Calculated properties

Q: What does r2SCAN give for GaAg3Ca2Ge4 in P-4m2?
A: The shortest Ag–Ge distance is 2.52 Å, the shortest Ga–Ge distance is 2.64 Å and the shortest Ca–Ag distance is 3.23 Å.

Q: What does r2SCAN give for AmCs3F8 in I4/mmm?
A: The energy above the convex hull is 0.0 meV/atom, the E_coh per atom is 4.06 eV/atom, the ρ is 5.02 g/cc and the spin-orbit-corrected formation energy per atom is -3.164 eV/atom.

Q: What does r²SCAN+rVV10 give for Mg2Ba2As2O in P63/mmc?
A: The single-crystal elastic constant C11 is 98.2 GPa, the single-crystal elastic constant C12 is 46.3 GPa, the single-crystal elastic constant C13 is 28.1 GPa, the single-crystal elastic constant C33 is 90.4 GPa and the single-crystal elastic constant C44 is 42.4 GPa.

Q: What does r2SCAN give for In3ZnPd6 in P21/m?
A: The V/N is 16.2 Å3/atom.

Task: estimate the r2SCAN result for GaCuNiLa in R3m.
Answer: interband imaginary permittivity ε″ at 3 eV 9.7 and interband imaginary permittivity ε″ at 5 eV 5.9

Task: estimate the r2SCAN result for Nb2Ni3Cu in P63/mmc.
Answer: Nb 4d projected DOS at the Fermi level (states/eV per Nb atom) 1.02, Ni 3d projected DOS at the Fermi level (states/eV per Ni atom) 0.57 and Cu 3d projected DOS at the Fermi level (states/eV per Cu atom) 0.15

Q: What does r2SCAN give for BiPt2Pd in Imma?
A: The (ρλ)_max (worst transport axis) is 18.0 ×10⁻¹⁶ Ω m².

Q: What does r2SCAN give for TaTi7N8 in Fm-3m?
A: The B0 is 303 GPa.

Task: estimate the r2SCAN result for Ca8Pt2Si in Cm.
Answer: Pt 5d electron count per atom (filled states) 9.5, barycentre of the filled part of the Pt 5d band referenced to the Fermi energy -3.10 eV, Si 3p electron count per atom (filled states) 4.3 and barycentre of the filled part of the Si 3p band referenced to the Fermi energy -1.61 eV

Q: What does r2SCAN give for IrZrLiGe in F-43m?
A: The shortest Li–Ge distance is 2.71 Å, the shortest Li–Zr distance is 2.71 Å and the shortest Zr–Ir distance is 2.71 Å.

Task: estimate the r²SCAN+rVV10 result for AuGe2Se2 in C2/m.
Answer: V/N 22.8 Å3/atom

Q: What does r2SCAN give for Ru2MgSr6O12 in C2/m?
A: The B0 is 124 GPa.